DFT results

| compound | symmetry | system | theory | remark | result | lab value |
|---|---|---|---|---|---|---|
| Ba₂O₇Si₂Zn | C2/c | S-on-O substitution (site 4 of 4), 1 out of 14 | HSE | - | a-axis lattice constant 8.690 angstrom; unit cell dimension b 10.88 angstrom; c lattice constant 8.492 angstrom; mean separation between the doped site and its nearest neighbour (NN) 2.104 angstrom; per-atom volume change ΔV/V0 5.578 % | - |
| HfSi₄TiW₂ | Pm | Sb-on-Si substitution (site 1 of 4), 1 out of 16 | BEEF-vdW | doubtful: it includes the strain energy of another functional's geometry | substitutional energy 2.46 eV | - |
| (010)-oriented BrN₃Pb surface | Pnma | t_film = 8.4 Å | HISS | - | calculated band gap Eg 4.10 eV | - |
| In₂S₂Se₂Zn | Cmm2 | - | PET-OMat-S (machine-learned potential) | - | bulk elastic modulus 37 GPa | - |
| GaPdRuZr | I4̄m2 | neutral missing Ru atom, 32 atoms per supercell, pure elements as reference | r²SCAN | - | formation energy 1.12 eV | - |
| (001)-oriented BrHIn surface | C2/m | t_film = 13.4 Å | PET-OMAD-S (machine-learned potential) | - | specific surface energy 0.11 J/m^2 | - |
| AuIn₂Sc₃ | P4/mmm | Sn-on-In substitution, 1 out of 8 | r2SCAN+SOC | doubtful: it includes the strain energy of another functional's geometry | substitutional energy -0.13 eV | - |
| SbTeU | P4/nmm | neutral Sb-on-Te antisite defect, 24-atom supercell | optPBE-vdW | - | density of states within about 0.4 eV of the Fermi energy 1.814 states/eV per atom; near-EF spin polarization 83.61 %; total spin moment per cell 19.59 Bohr magnetons; largest local spin magnetic moment μ_spin 2.398 Bohr magnetons | - |
| corundum-type O₃V₂ | R3̄c | - | GGA-PBEsol | - | density of states within about 0.4 eV of the Fermi energy 0.514 states/eV per atom; near-EF spin polarization 22.54 %; largest local spin magnetic moment μ_spin 0.866 Bohr magnetons | ordered moment = 1.2 μB (for V) |
| Li3CuCl4 | R3m | - | AM05 | - | calculated maximum bandgap in the neighbourhood of the Fermi energy 1.877 eV; calculated occupied-unoccupied gap 1.877 eV | - |
| O₆TaTi₂ | P4₂/mnm | - | GGA-PBEsol | - | density of states within about 0.4 eV of the Fermi energy 0.498 states/eV per atom; near-EF spin polarization 33.56 %; VRH shear modulus G 102.6 GPa; modulus of elasticity (Hill average) 267.0 GPa; C11 287.3 GPa; C12 207.7 GPa | - |
| MgOSc₂Zr | P2/m | F-on-O substitution, 1 out of 6 | rev-vdW-DF2 | - | density of states within about 0.4 eV of the Fermi energy 0.670 states/eV per atom | - |
| In₄N₃P | P3m1 | Sn-on-In substitution (site 2 of 4), 1 out of 16 | LDA | doubtful: it includes the strain energy of another functional's geometry | substitutional energy 0.75 eV | - |
| ordered Sn₀.₇₅Ge₀.₂₅O₂ | Immm | neutral Li in an interstitial position, 24 atoms per supercell, pure elements as reference | SCAN | doubtful: it includes the strain energy of another functional's geometry | formation energy -0.54 eV | - |
| Al₂In₃P₃Sb₂ | Cm | Ge-on-P substitution (site 3 of 3), 1 out of 9 | vdW-DF | doubtful: it includes the strain energy of another functional's geometry | substitutional energy 1.32 eV | - |
| CaIrSn | P6̄2m | - | r²SCAN | - | formation energy -0.60 eV atom⁻¹ | - |
| FeSi₂Zr₂ | C2/m | neutral missing Fe atom, 30 atoms per supercell, pure elements as reference | SevenNet-l3i5 (machine-learned potential) | - | formation energy 1.61 eV | - |
| SiTaTi | P4/nmm | - | r²SCAN | - | atomic volume 15.5 Å³ per atom | - |
| (110)-oriented CuIr₈ surface | I4/mmm | t_film = 22.9 Å | HSEsol | - | density of states within about 0.2 eV of the Fermi energy 0.814 states/eV per atom | - |
| Cd3ZnS4 | R3m | (11-20) surface, 10.1 Å film | HISS | - | EA 3.79 eV | - |
| Co₃Mo₂Si₄ | Imm2 | - | r²SCAN | - | formation energy -0.29 eV atom⁻¹ | - |
| P₃Ti₄ | I4̄3d | neutral P interstitial, P-rich environment, 28 atoms per supercell | vdW-DF-C09 | doubtful: it includes the strain energy of another functional's geometry | formation energy 3.75 eV | - |
| Al₂CuMo | P4/mmm | - | GGA-PBEsol | - | density of states within about 0.4 eV of the Fermi energy 0.561 states/eV per atom; near-EF spin polarization 2.88 %; VRH shear modulus G 80.60 GPa; modulus of elasticity (Hill average) 207.4 GPa; C11 221.6 GPa; C12 135.8 GPa | - |
| Pb3SeTe2 | C2/c | (010) surface, 20.2 Å film | r2SCAN+rVV10 | - | calculated direct band gap 0.764 eV | - |